First-principles data

Co23Ni3 in P-43m | r²SCAN | bulk modulus 204 GPa
ScTi2N2 in No. 71 | r²SCAN | bulk modulus 181 GPa